DFT results

Crystal  Space group  Functional  Result
Ni2CaO4  P2/c  r2SCAN+U  bulk modulus B_0 139 GPa
BeK2Te2  Ibam  r2SCAN+rVV10  bulk modulus B_0 22 GPa
C15H17NO2S  P-1  r2SCAN+rVV10 shifted to the HSE06 gap  long-wavelength refractive index 1.74; electronic part of the relative permittivity (ε_el) 3.03; refractive index at 589 nm 1.78; long-wavelength birefringence 0.242; refractive-index anisotropy at 589 nm 0.269; Abbe number 24
WSrON2  Pmc2_1  r²SCAN  cell volume per atom 13 Å³ per atom
Zn3PtRh2  P4/mmm  r²SCAN  interband contribution to ε_2 at 3 eV 10; interband contribution to ε_2 at 5 eV 5.2
NiY2As2  P6_3/mmc  r²SCAN  cell volume per atom 21 Å³ per atom
C14H12N2O3S  P-1  r2SCAN+rVV10 shifted to the HSE06 gap  direct-transition absorption onset at α = 1 × 10⁴ cm⁻¹ 3.36 eV; computed E_onset − E_g 0.08 eV; direct-transition absorption onset at α = 10 × 10⁴ cm⁻¹ 4.36 eV; coefficient of direct absorption for 589 nm light 0.00 per μm; photovoltaic efficiency limit of a 0.5 μm film from direct optical transitions 1.8 %
Al2Ni6Tm3  Im-3m  r²SCAN  formation energy from the elements -0.6 eV atom⁻¹
La2AsP  R-3m  r2SCAN+rVV10  shear modulus G 46.5 GPa; tensile modulus 115 GPa; Poisson's ratio ν 0.24; density 5.58 g/cm3; modulus of hydrostatic compression 74.8 GPa; universal anisotropy 0.70
Tl4SF2  Cmcm  r2SCAN+rVV10  electron occupation of the 6s subshell per thallium atom 1.7; occupied Tl 6s band centre relative to the VBM -4.62 eV; electron occupation of the 6p subshell per thallium atom 0.8; occupied Tl 6p band centre relative to the VBM -3.93 eV; electron occupation of the 3p subshell per sulfur atom 4.6; occupied S 3p band centre relative to the VBM -1.93 eV
IrKRb2H6  Fm-3m  r2SCAN shifted to the HSE06 gap with spin–orbit coupling  long-wavelength refractive index 1.80; electronic part of the relative permittivity (ε_el) 3.24; refractive index at 589 nm 1.84; Abbe number 30; direct-transition absorption onset at α = 1 × 10⁴ cm⁻¹ 5.12 eV; computed E_onset − E_g 1.10 eV
SnP  I4mm  r²SCAN  CIELAB lightness L* 77; a* -2; CIELAB b* (+ yellow, − blue) -11; colour coordinate C* (CIELAB) 11
ScTiN2  R-3m  r²SCAN  electron occupation of the 3d subshell per scandium atom 1.5; E_F-referenced center of mass of the occupied Sc 3d partial DOS -4.20 eV; electron occupation of the 3d subshell per titanium atom 2.3; E_F-referenced center of mass of the occupied Ti 3d partial DOS -4.03 eV; electron occupation of the 2p subshell per nitrogen atom 4.2; E_F-referenced center of mass of the occupied N 2p partial DOS -4.74 eV
Sc5Pt2Ga5  C2/m  r²SCAN  mean Bader atomic volume of scandium 11.9 Å³; mean Bader atomic volume of platinum 26.1 Å³; mean Bader atomic volume of gallium 21.8 Å³
Ti4CuC2  Cmcm  r²SCAN  D(E_F) 0.53 per eV per atom
Zn3AgLa2  Fmmm  r²SCAN  electron occupation of the 5d subshell per lanthanum atom 2.7; E_F-referenced center of mass of the occupied La 5d partial DOS -1.90 eV; electron occupation of the 4f subshell per lanthanum atom 0.2; E_F-referenced center of mass of the occupied La 4f partial DOS -1.26 eV; electron occupation of the 4d subshell per silver atom 9.7; E_F-referenced center of mass of the occupied Ag 4d partial DOS -5.21 eV